Computed values

Crystal & Symmetry & Case & Functional & Remark & Result \\
\hline
the fourth transition state in the aqueous cleavage of the Si-N bond of SiF3-N(SiH3)2 (a cluster model of silicon nitride) by water & - & 4 further explicit waters, in pure water, associative path; at this point: Si-N breaks & B3LYP-D4/C-PCM & - & silicon–nitrogen separation along the bond to the leaving group 2.591 angstrom; imaginary frequency magnitude 102 1/cm \\
perovskite modification of NaTaO$_3$ & - & (110) film at +2% biaxial strain, space group Pna21, pseudocubic axes a ≤ b & LDA & not checked against measurements; functionals disagree on how polar it is; the cell is polar, so this may be a frozen ferroelectric's response; the soft mode is very sensitive to the pseudopotentials & ionic polarisation using formal charges 4.5 μC/cm2 \\
reaction (CH3)2NNH2* → N(CH3)2* + NH2* on Mo(110) precovered with 1.1 PhMe per nm² & - & surface cell area 1.75 nm² & harmonic transition-state theory on optB88-vdW//rev-vdW-DF2 & the same calculation in rev-vdW-DF2 missed its lab check on clean surfaces' barriers; any barrier to entering the layer is left out; may be too fast, as any rise to the separated fragments isn't counted & log10(reaction probability per collision from the gas) at 300 °C, site blocking by the layer ignored 0.0 \\
palladium monosilicide & Pnma & suspended (100)-oriented film, 0.56 nm in thickness,, 8 atomic layers thick, Si surface and Pd subsurface layers on each side, 0.97 Å apart before relaxation & RPBE on rescaled r²SCAN geometries & not checked against measurements & excess energy with respect to bulk at 0 K 0.428 eV/atom; energy relative to bulk, normalised to the nominal surface area (T = 0 K) 1.27 J/m2 \\
B1 magnesium monoxide & - & pair made of N replacing O and Sc replacing Mg, most stable geometry for each charge state & r2SCAN & not checked against measurements & relaxation volume of the defect with charge 0 6.9 Å^3; lowest (most negative or least positive) strain derivative of the formation energy among defect orientations, (001) biaxial tension, q = 0 -102 meV/%; max. slope of formation energy vs. (001) biaxial tensile strain across orientational variants of the defect, charge 0 -94 meV/%; strain derivative of the defect formation energy for uniaxial stress along [110] (tensile strain positive), charge state 0, minimum over defect orientations -48 meV/%; strain derivative of the defect formation energy for uniaxial stress along [110] (tensile strain positive), charge state 0, maximum over defect orientations -44 meV/% \\
the gas-phase protolysis TiHF3 + H2 → TiH2F2 + HF & - & - & ωB97M-V//ωB97X-D3(BJ) & this method missed its lab check on transition metals' reaction enthalpies & H(products) − H(reactants) at 298 K 201.5 kJ/mol; ΔG$_r$ at 1 bar and 100 °C 191.8 kJ/mol; ΔG$_r$ at 1 bar and 200 °C 189.3 kJ/mol; ΔG$_r$ at 1 bar and 300 °C 187.0 kJ/mol; ΔG$_r$ at 1 bar and 400 °C 184.7 kJ/mol \\
Mo$_3$Al & Pm$\bar{3}$n & Cr$_3$Si-type, (011)[100] shear, other stress components relaxed & r2SCAN & - & effective elastic constant of the slowest sound wave at shear strain γ = 28% 17.4 GPa \\
third transition state in the aqueous cleavage of the Si-Si bond of Si(SiH3)F2-SiH3 (a cluster model of silicon) by water & - & 6 further explicit waters, in pure water, associative path; at this point: 2 H transfers & ωB97M-V/SMD//B3LYP-D4 & - & IAO charge on the central Si atom 1.61 e; leaving Si atom charge (IAO) -0.24 e \\
otherwise clean (10$\bar{1}$0)-oriented InN surface & - & reaction NH3(g) + H* → NH2* + H2(g) (exchange with a surface group; the molecule's H atom bonds to the surface group's H atom, and the rest of the molecule stays on the surface) at a surface In atom, 1.61 nm² surface cell & HSE06-D3(BJ)//r²SCAN+rVV10 & not checked against measurements & adsorption energy of the reactant before it reacts (negative values mean binding) -1.53 eV; net reaction energy including product desorption, from separated reactants to separated products -0.14 eV; energy of reaction from isolated reactants to adsorbed products, before any product desorbs -0.31 eV; desorption energy of the gaseous product 0.17 eV \\
Ti(N(CH3)2)2Cl2 adsorbed on Al-terminated Al3Ti(110) precovered with 8.6 C per nm² & - & surface cell area 1.4 nm² & r²SCAN+rVV10//rev-vdW-DF2 & the same calculation in rev-vdW-DF2 missed its lab check on clean surfaces; the surface itself rearranges; the layer rearranges into a lower form than its reference; it may split as it lands; the layer has a lower arrangement that the search missed; may include a further rebuilding of the surface & adsorption energy ΔE$_{ads}$ (exothermic negative) -4.04 eV; change in adsorption energy relative to the clean surface (positive = weaker binding) -1.74 eV \\
wurtzite gallium mononitride & P6$_3$mc & pair made of Fe replacing Ga and Li at an interstitial site, most stable geometry for each charge state & HSE06 & not checked against measurements & lowest diagonal component of the elastic dipole tensor in its principal axes, for charge state +1 and a Fermi level at the valence band edge (positive if it swells the crystal) 5.1 eV; intermediate principal double-force moment of the defect (elastic dipole, positive = expansive), charge +1, Fermi level at the top of the valence band 8.4 eV; maximum eigenvalue of the elastic dipole tensor P$_{ij}$ for q = +1 and E$_F$ = E$_{VBM}$ (positive = expansive) 8.6 eV \\
bilayer of PtSSe (Se-Pt-S from the bottom) on PtS$_2$ in AbC BaC stacking & - & atomic planes listed from the bottom, A/B/C for anions, layers strained to share one in-plane unit cell & HSE06-D3(BJ) on r²SCAN+rVV10 geometries & not checked against measurements; sensitive to the layer spacing, which this method didn't relax & energy measured from that of the AbC AcB stacking sequence 17.83 meV per unit cell \\
N$_2$ dissociation (N$_2$* → 2 N*) on Ir(111) with 7.8 preadsorbed NH per nm² & - & surface cell area 1.03 nm² & optB88-vdW//rev-vdW-DF2 & the same calculation in rev-vdW-DF2 missed its lab check on clean surfaces' barriers; the layer rearranges into a higher form than its reference, and a lower one may exist; the layer has a lower arrangement that the search missed & activation energy (E$_a$) relative to the adsorbed reactant state 3.63 eV \\
oxygen interstitial near the heterointerface of an amorphous ZrO$_2$ film on amorphous Al$_2$O$_3$ & - & 3.2 Å deep in the amorphous ZrO$_2$ measured from interface #2, number of bonds: 2 to O for charge +2 e, 3 to Zr for charge -2 e & HSE06 & one site in one model; this method missed its lab check & 0/-2 CTL referenced to the VBM of amorphous Al$_2$O$_3$ 1.41 eV; (0/-2) charge transition level below the CBM of amorphous Al$_2$O$_3$ 4.02 eV \\
bare Ta(110) & - & Cl atom (in Cl4W; bonded to W, and to 3 Ta of the surface; one of 4 alike) of the adsorbed product of the step WCl5 → WCl4* + Cl*, coverage 0.81 per nm² & r²SCAN+rVV10 & the product may have lower forms & Cl–W bond length 2.49 angstrom; shortest adsorbate–surface Cl–Ta distance 2.63 angstrom; longest adsorbate–surface Cl–Ta bond 2.80 angstrom; z coordinate relative to the highest non-hydrogen atom of the slab without adsorbate 2.1 angstrom \\
gas-phase protolysis Ni(CH2CHCH2)Cp + HN(CH3)2 → Ni(N(CH3)2)Cp + CH3CHCH2 & - & - & ωB97X-D3(BJ) & - & entropy of reaction at 298 K and 1 bar 36.1 J/(mol K); ΣZPE(products) − ΣZPE(reactants) -7.4 kJ/mol \\